Within r2SCAN+rVV10, PbBe4Hf4Te4 in C2/m is found to have a shear modulus of elasticity of 37 GPa and an E-modulus of 92 GPa.
Within DFT (r2SCAN), HfZr2TaC2N2 in Cmmm, #65 is found to have a D_calc of 10.35 g/cm^3, a decomposition energy (negative if stable) of 37 meV/atom, an atomization energy per atom of 7.72 eV atom⁻¹ and a Fermi-level density of states of 0.30 per eV per atom.
Within r2SCAN+rVV10, CsScS2 (cesium scandium sulfide) in R-3m, #166 is found to have a D_calc of 3.94 g/cm^3 and an atomization energy per atom of 4.80 eV atom⁻¹.
The (0001) facet of Mg2CoGa intermetallic in P63/mmc, #194 was studied in r2SCAN+rVV10, where its work function equals 3.19 eV.
Within r2SCAN+rVV10, RuSi in Cmcm is found to have a total magnetic moment per atom of 0.00 μB per atom.
Within hybrid DFT (HSE06), CdAl4As2Se4 in C222, #21 is found to have a calculated electronic band gap of 2.41 eV.
The (10-17) facet of CaUSb2 (calcium uranium antimonide) in R-3m, #166 was studied in DFT (r2SCAN), where its work function equals 3.70 eV.
Nb35ReN18 (niobium rhenium nitride) in Cm, #8 was studied in DFT (r2SCAN), where its compression modulus equals 272 GPa.